{"formula": "NbRhTaTi", "sg": "F-43m, #216", "xc": "PET-OMAD-S (machine-learned potential)", "Hill shear modulus [GPa]": 69.47, "polycrystalline Young's modulus (Hill) [GPa]": 184.9, "elastic stiffness c11 [GPa]": 303.3, "elastic stiffness c12 [GPa]": 122.0, "elastic stiffness c44 [GPa]": 58.06, "νH": 0.331}
{"formula": "SrMgGe", "sg": "Pnma", "xc": "r2SCAN meta-GGA", "Hill shear modulus [GPa]": 34.31, "polycrystalline Young's modulus (Hill) [GPa]": 81.67, "νH": 0.190, "longitudinal wave velocity of the polycrystalline aggregate [km/s]": 4.750, "shear sound speed (polycrystalline) [km/s]": 2.938}
{"formula": "Hf2N2Te", "sg": "P6_3/mmc, #194", "xc": "PET-OMAD-S (machine-learned potential)", "Hill shear modulus [GPa]": 66.62, "polycrystalline Young's modulus (Hill) [GPa]": 173.4, "elastic stiffness c11 [GPa]": 247.0, "elastic stiffness c12 [GPa]": 131.8, "elastic stiffness c13 [GPa]": 83.79, "elastic stiffness c33 [GPa]": 227.8}
{"formula": "Fr2Li3Br5", "sg": "C2/m", "xc": "PET-MAD-S 1.6+D3(BJ) (machine-learned potential)", "Hill shear modulus [GPa]": 8.32, "polycrystalline Young's modulus (Hill) [GPa]": 21.48, "maximum zone-centre vibrational frequency of the computational cell [cm⁻¹]": 343.4, "νH": 0.290, "longitudinal wave velocity of the polycrystalline aggregate [km/s]": 2.478, "shear sound speed (polycrystalline) [km/s]": 1.348}